{"formula": "tetragonal Cs2PdBr4 (cesium tetrabromopalladate(II))", "sg": "I4/mmm", "xc": "PBEsol+DMFT", "largest lasting moment of a d shell in the paramagnet [μB]": 0.000, "largest instantaneous moment of a d shell [μB]": 0.798}
{"formula": "tetragonal NbIr2", "sg": "I4/mmm", "xc": "PBEsol+DMFT", "largest lasting moment of a d shell in the paramagnet [μB]": 0.094, "largest instantaneous moment of a d shell [μB]": 1.675, "mass enhancement of the quasiparticles": 1.017}
{"formula": "orthorhombic TcPd2PtO6", "sg": "Cmmm", "xc": "PBEsol+DMFT", "largest lasting moment of a d shell in the paramagnet [μB]": 1.724, "largest instantaneous moment of a d shell [μB]": 2.183}
{"formula": "orthorhombic ZrV2GaN", "sg": "Cmcm", "xc": "PBEsol+DMFT", "largest lasting moment of a d shell in the paramagnet [μB]": 0.328, "largest instantaneous moment of a d shell [μB]": 1.891, "mass enhancement of the quasiparticles": 1.351}
{"formula": "tetragonal CaRhN", "sg": "P42/mmc", "xc": "PBEsol+DMFT", "largest lasting moment of a d shell in the paramagnet [μB]": 0.109, "largest instantaneous moment of a d shell [μB]": 1.233, "mass enhancement of the quasiparticles": 1.125}
{"formula": "tetragonal Ti2IrSi3", "sg": "P4/mmm", "xc": "PBEsol+DMFT", "largest lasting moment of a d shell in the paramagnet [μB]": 0.111, "largest instantaneous moment of a d shell [μB]": 1.605, "mass enhancement of the quasiparticles": 1.108}
{"formula": "cubic Ni2In", "sg": "Fd-3m", "xc": "PBEsol+DMFT", "largest lasting moment of a d shell in the paramagnet [μB]": 0.185, "largest instantaneous moment of a d shell [μB]": 1.013, "mass enhancement of the quasiparticles": 1.716}
{"formula": "hexagonal TaNiP", "sg": "P63/mmc", "xc": "PBEsol+DMFT", "largest lasting moment of a d shell in the paramagnet [μB]": 0.031, "largest instantaneous moment of a d shell [μB]": 0.962, "mass enhancement of the quasiparticles": 1.037}